Compound  System  Theory  Remark  C_Q(¹⁷O) [MHz]  Asymmetry parameter of the nuclear quadrupole interaction
low-density amorphous InGaZnO4 (4.75 g/cm³)  O atom (bonded to 2 In, 1 Ga and 1 Zn at 1.89 to 2.40 Å), sample 1, generated by quenching, no defect introduced  DFT-r2SCAN  such values missed their lab check; a learned potential made the glass  -2.93  0.81